crystal	space group	case	method	remark	result
amorphous In-Ga-Zn oxide (In:Ga:Zn = 1:3:6)	-	Zn atom (neighbours O at 1.93, 1.95, 2.02, 2.25 and 2.32 Å; nearest metal Ga at 2.99 Å; 5.19 Å from the defect) at an O vacancy holding one H (charge 0; as H on metal; the missing O was bonded to 2 Ga and 2 Zn; nearest metals Ga at 1.8 Å, Ga at 2.1 Å, Zn at 2.5 Å, Zn at 2.9 Å and Zn at 2.9 Å)	r²SCAN	a learned potential made the glass; this form is never the stable one in HSE06	Ns↑ − Ns↓ in the atom's PAW sphere 0.004 electrons; p component of the local spin magnetization in the PAW sphere 0.002 electrons; d spin density integrated over the atom's PAW sphere 0.002 electrons
ordered Hf0.5Zr0.5O2	Pc	Sc–Sc complex (Sc(Hf)–Sc(Hf)), polar orthorhombic phase, Hf and Zr in alternate (001) planes, charge 0, atom: O with 1 O at 1.49 Å, 2 Sc at 2.19 to 2.26 Å and 1 Zr at 2.36 Å, 2.2 Å from the defect	r²SCAN	-	ground-state Bader charge of O -0.75 e; Bader charge difference Δq of O (defective minus pristine crystal) 0.57 e
polar Pca2_1 Hf0.5Zr0.5O2(111) slab between the (0001) faces of two ruthenium electrodes shorted together	-	6 cation planes thick, ordered alloy, hcp Ru strained to fit the film, abrupt single-domain model, polarization counted from cubic fluorite, with Nb in place of the metal of the electrode's first plane at its top interface	PBEsol with a finer k-mesh on r2SCAN+rVV10 geometries	not checked against measurements	Eup − E_down per unit area 0.19 J/m^2
the gas-phase protolysis NbF5 + HBr → NbBrF4 + HF	-	-	ωB97X-D3(BJ)	-	ΔS‡ (298 K, 1 bar, singlet path, vs. separated reactants) -139.6 J/(mol K); ZPE(TS) − ΣZPE(isolated reactants) for the singlet path 0.1 kJ mol⁻¹
AlN(10-10) with each surface Al terminated by one F and each surface N by one H	-	etch step *Al + *NH2 + HCl(g) → *Al-Cl + NH3(g) (HCl turning NH2 into NH3; once the site has reacted with 1 HCl), cell area 0.93 nm²	HSE06-D3(BJ)//r2SCAN+rVV10	-	theoretical HOMO–LUMO gap of the thin slab before the step, including surface states 6.03 eV; highest occupied level of the slab relative to the vacuum level before reaction -9.38 eV; E_LUMO − E_vac of the slab before reaction -3.35 eV
SiHCl2 adsorbed on Si-terminated NbSi2(10-12) precovered with 7.8 CH3 per nm²	-	1.53 nm² cell	RPBE//rev-vdW-DF2	the same calculation in rev-vdW-DF2 missed its lab check on clean surfaces; the surface itself rearranges; may include a further rebuilding of the surface	formation energy relative to HCl(g), SiH4(g) and H2(g) -0.63 eV; weakening of adsorption relative to the clean surface (positive if weaker) 0.93 eV
amorphous InGaZnO_x (In/Ga/Zn molar ratio 2/1/2)	-	O atom (bonded to 3 In and 1 Zn; 3.29 Å from the defect) at two interstitial H from a split H2 (charge 0; as one H on metal and a hydroxyl; the metals nearest to either H are Zn at 1.6 Å, In at 2.7 Å, In at 2.8 Å, Zn at 2.8 Å and In at 3.1 Å)	HSE06 on r2SCAN geometries	such values missed their lab check; a learned potential made the glass	¹⁷O quadrupole coupling constant (C_Q) 2.79 MHz
amorphous In-Zn oxide (In:Zn = 1:2)	-	O atom (bonded to 1 In and 3 Zn; 2.63 Å from the defect) at an O vacancy holding one H (charge -1; as H on metal; the missing O was bonded to 1 In and 3 Zn; nearest metals Zn at 1.9 Å, Zn at 2.1 Å, In at 2.3 Å, Zn at 2.4 Å and Zn at 2.8 Å)	r²SCAN	not checked against measurements; a learned potential made the glass; it may ionize in a larger cell; metals trap two of the electrons, and in HSE06 such forms are almost never as stable as charge +1; without the cell's charged background, about 0.2 eV higher per unit of positive charge; with the core hole its sign may differ	initial-state chemical shift of the O 1s binding energy from its mean in the defect-free film -0.22 eV; defect-induced initial-state shift in the O 1s binding energy of the same atom 0.15 eV
amorphous In-Ga-Zn oxide (In:Ga:Zn = 3:2:1)	-	In atom (bonded to 5 O; to 6 O without the defect; 2.40 Å from the defect) at an O vacancy holding one H (charge -1; as H on metal; the missing O was bonded to 1 In, 1 Ga and 2 Zn; nearest metals Ga at 1.8 Å, Zn at 2.1 Å, In at 2.4 Å, Zn at 2.7 Å and Ga at 3.2 Å)	r²SCAN	such values missed their lab check, which had only other elements; a learned potential made the glass; it may ionize in a larger cell; metals trap two of the electrons, and in HSE06 such forms are almost never as stable as charge +1	quadrupole coupling constant C_Q of ¹¹⁵In -204 MHz; asymmetry ηQ of the quadrupole coupling tensor 0.66
uncovered (110) face of tantalum	-	O atom (bonded to 3 Ta of the surface) of reacted NO (split into N (on Ta) and O (on Ta)), at a coverage of 0.81/nm²	PBEsol ΔSCF on r2SCAN+rVV10 geometries	other products may be lower	O 1s core-level binding energy relative to EF (calibrated against one experimental peak) 530.79 eV
protonolysis reaction GeH2(OH)2(g) + H2O(g) → GeH(OH)3(g) + H2(g)	-	-	PBE0-D3(BJ)//ωB97X-D3(BJ)	the same calculation in ωB97M-V missed its lab check on activation energies	ΔH‡(298 K) relative to separated reactants on the singlet surface 139.1 kJ mol⁻¹
a bilayer of SnSSe (Se-Sn-S from the bottom) on GaSe midway between AbbA BaC and AbbA CbA stacking	-	sites lettered from the bottom, anions in capitals, strained to a common lattice	HSE06-D3(BJ) on r2SCAN+rVV10 geometries	not checked against measurements; sensitive to the layer spacing, which this method didn't relax	energy difference from the AbbA BaC stacking order 21.13 meV per unit cell